wurtzite InN, Fe_i center, charge state +2, 4 unpaired electrons, free-carrier scattering neglected, defect concentration 1 × 10²⁰ cm⁻³, directionally averaged; PBEsol (partly with r2SCAN force constants) + T-matrix and Boltzmann transport (remark: the same calculation in r2SCAN missed its lab check on dopants that give free carriers; the defect's scattering is probably a little low; leaves out scattering by the defect's spin or reorientation; the host's gap nearly or wholly closes in this functional); κ_lat(200 K) 74.0 W/m·K; κ_lat(400 K) 39.5 W/m·K; κ_lat(600 K) 27.8 W/m·K
tetragonal GeO2, Mg_i center, charge state +2, free-carrier scattering neglected, defect concentration 1 × 10²⁰ cm⁻³, directionally averaged; r2SCAN + T-matrix and Boltzmann transport (remark: this method missed its lab check on dopants that give free carriers; the defect's scattering is probably a little low); κ_lat(200 K) 49.7 W/m·K; κ_lat(400 K) 26.0 W/m·K; κ_lat(600 K) 18.0 W/m·K
cubic BAs, Ti_B center, 1 × 10²⁰ defects per cm³ in the -1 charge state, 2 unpaired spins each, titanium displaced to an interstitial-like position next to its vacated site, excluding scattering by free carriers; PBEsol (partly with r2SCAN force constants) + T-matrix and Boltzmann transport (remark: the same calculation in r2SCAN missed its lab check on dopants that give free carriers; leaves out scattering by the defect's spin or reorientation; from a small supercell, whose images affect the defect strongly; sensitive to a small gap between the defect's levels); κ_lat(200 K) 136 W/m·K; κ_lat(400 K) 73.3 W/m·K; κ_lat(600 K) 55.6 W/m·K
cubic diamond (C), W_C center, defect charge -1, spin moment 1 μB, 1×10²⁰ defects per cm³, phonon-electron scattering not included; r2SCAN + T-matrix and Boltzmann transport (remark: this method missed its lab check on dopants that give free carriers; leaves out scattering by the defect's spin or reorientation; rough, as its electronic state depends on the k-points; the force constants are rough); κ_lat(200 K) 413 W/m·K; κ_lat(400 K) 376 W/m·K; κ_lat(600 K) 357 W/m·K
ZnInGaO4 (R3m), Mn_Ga center, ordered model, q = 0, 4 unpaired e⁻, defect density 1e20 cm⁻³, orientational average; HSE06 (partly with r2SCAN force constants) + T-matrix and Boltzmann transport (remark: the same calculation in r2SCAN missed its lab check; leaves out scattering by the defect's spin or reorientation; the real, disordered material conducts heat much less well); κ_lat(200 K) 41.6 W/m·K; κ_lat(400 K) 16.9 W/m·K; κ_lat(600 K) 10.5 W/m·K
sphalerite ZnTe, C_Te center, net charge -2 per defect, number density 1 x 10^20/cm^3, scattering by free charge carriers excluded; PBEsol (partly with r2SCAN force constants) + T-matrix and Boltzmann transport (remark: the same calculation in r2SCAN missed its lab check on dopants that give free carriers; the defect's scattering is probably a little low); κ_lat(200 K) 18.9 W/m·K; κ_lat(400 K) 10.5 W/m·K; κ_lat(600 K) 6.88 W/m·K
AlSb (F-43m), Cl on Sb's site, neutral, Cl relaxed off the site, like an interstitial beside a vacancy, 1e20 defects/cm³; PBEsol (partly with r2SCAN force constants) + T-matrix and Boltzmann transport (remark: the same calculation in r2SCAN missed its lab check; rough, as a distortion around the defect is nearly unstable); κ_lat(200 K) 17.3 W/m·K; κ_lat(400 K) 10.9 W/m·K; κ_lat(600 K) 8.11 W/m·K
4H-SiC, Mn_Si center, 4H polytype, quasi-cubic Si site, q = -1, spin moment 4 μB, defect density 1e20 cm⁻³, without phonon-carrier scattering, isotropic average; HSE06 (partly with r2SCAN force constants) + T-matrix and Boltzmann transport (remark: the same calculation in r2SCAN missed its lab check on dopants that give free carriers; the defect's scattering is probably a little low; leaves out scattering by the defect's spin or reorientation; rough, as its electronic state depends on the k-points); κ_lat(200 K) 290 W/m·K; κ_lat(400 K) 133 W/m·K; κ_lat(600 K) 92.1 W/m·K
wurtzite ZnO, N_i center, charge state +1, 2 unpaired electrons, free-carrier scattering neglected, defect concentration 1 × 10²⁰ cm⁻³, directionally averaged; r2SCAN + T-matrix and Boltzmann transport (remark: this method missed its lab check on dopants that give free carriers; the defect's scattering is probably a little low; leaves out scattering by the defect's spin or reorientation; rough, as an atom is too loosely held to be harmonic); κ_lat(200 K) 54.5 W/m·K; κ_lat(400 K) 26.4 W/m·K; κ_lat(600 K) 17.0 W/m·K
bixbyite In2O3, In-site Er, In(C2) site, q = +2, without phonon-carrier scattering, n_def = 1e20 cm⁻³; HSE06 (partly with r2SCAN force constants) + T-matrix and Boltzmann transport (remark: the same calculation in r2SCAN missed its lab check on dopants that give free carriers; the defect's scattering is probably a little low); κ_lat(200 K) 16.7 W/m·K; κ_lat(400 K) 8.13 W/m·K; κ_lat(600 K) 5.69 W/m·K
monoclinic HfO2, Cr_Hf center, charge state -1, 3 unpaired electrons, free-carrier scattering neglected, defect concentration 1 × 10²⁰ cm⁻³, directionally averaged; PBEsol (partly with r2SCAN force constants) + T-matrix and Boltzmann transport (remark: the same calculation in r2SCAN missed its lab check on dopants that give free carriers; the defect's scattering is probably a little low; leaves out scattering by the defect's spin or reorientation; the host's anharmonic force constants fit less well than usual); κ_lat(200 K) 18.5 W/m·K; κ_lat(400 K) 8.85 W/m·K; κ_lat(600 K) 6.03 W/m·K
2H-AlN, Fe_i center, charge state +3, 1 unpaired electron, free-carrier scattering neglected, defect concentration 1×10²⁰ cm⁻³, directionally averaged; r2SCAN + T-matrix and Boltzmann transport (remark: this method missed its lab check on dopants that give free carriers; the defect's scattering is probably a little low; leaves out scattering by the defect's spin or reorientation); κ_lat(200 K) 231 W/m·K; κ_lat(400 K) 118 W/m·K; κ_lat(600 K) 83.6 W/m·K
diamond cubic Si, Se_Si center, charge state 0, 1×10²⁰ defects per cm³; PBEsol (partly with r2SCAN force constants) + T-matrix and Boltzmann transport (remark: the same calculation in r2SCAN missed its lab check; rough, as its electronic state depends on the k-points; the force constants are rough; sensitive to a small gap between the defect's levels); κ_lat(200 K) 82.6 W/m·K; κ_lat(400 K) 45.8 W/m·K; κ_lat(600 K) 32.5 W/m·K
rock-salt MgO, Cu_i center, defect charge +2, spin moment 1 μB, 1×10²⁰ defects per cm³, phonon-electron scattering not included; r2SCAN + T-matrix and Boltzmann transport (remark: this method missed its lab check on dopants that give free carriers; the defect's scattering is probably a little low; leaves out scattering by the defect's spin or reorientation; may not be converged in the phonon mesh); κ_lat(200 K) 37.9 W/m·K; κ_lat(400 K) 24.5 W/m·K; κ_lat(600 K) 17.5 W/m·K
β-Ga2O3, K_Ga center, 1×10²⁰ defects per cm³ on octahedral gallium sites, each of charge -2, ignoring scattering by free electrons and holes, mean over crystal directions; r2SCAN + T-matrix and Boltzmann transport (remark: this method missed its lab check on dopants that give free carriers; the defect's scattering is probably a little low); κ_lat(200 K) 21.4 W/m·K; κ_lat(400 K) 11.0 W/m·K; κ_lat(600 K) 7.55 W/m·K
corundum (Al2O3), Cu_i center, charge state +2, 1 unpaired electron, free-carrier scattering neglected, defect concentration 1×10²⁰ cm⁻³, directionally averaged; r2SCAN + T-matrix and Boltzmann transport (remark: this method missed its lab check on dopants that give free carriers; the defect's scattering is probably a little low; leaves out scattering by the defect's spin or reorientation); κ_lat(200 K) 34.0 W/m·K; κ_lat(400 K) 18.6 W/m·K; κ_lat(600 K) 13.4 W/m·K